Simulation summary

- Ni$_3$MgSi$_6$ in No. 166: DFT-r2SCAN absorption of a small sphere in water (400 to 700 nm) 11 μm²/μm³, absorption of a small sphere in water (700 to 1350 nm) 8.7 μm²/μm³
- Pt$_3$Pd$_2$Sr in No. 191: DFT-r2SCAN interband ε2 (0.5 eV) 86, interband ε2 (0.75 eV) 32, interband ε2 (1 eV) 42, interband ε2 (1.25 eV) 37, interband ε2 (1.5 eV) 27, interband ε2 (2 eV) 21
- SrO$_2$ in No. 136: r2SCAN shifted to the HSE06 gap onset of direct absorption at 1 per μm 5.88 eV, computed onset above band gap 0.63 eV, onset of direct absorption at 10 per μm 7.72 eV, direct absorption at 589 nm 0.00 per μm, efficiency of an ideal solar cell 0.5 μm thick by direct absorption 0.0 %
- Au$_2$RhCa$_4$ in No. 166: DFT-r2SCAN colour CIELAB (L*) 85, colour CIELAB (a*) -2, colour CIELAB (b*) 0.00, colour CIELAB (C*) 2